DFT results

According to RPA@r2SCAN, InSc$_{2}$CSn (P4/mmm) has an E$_{f}$ of -0.38 eV atom⁻¹.
At the r2SCAN+SOC level, Ga$_{7}$P$_{2}$As$_{4}$Sb (R3m) (remark: doubtful: it includes the strain energy of another functional's geometry) shows an E$_{f}$ of -0.41 eV atom⁻¹.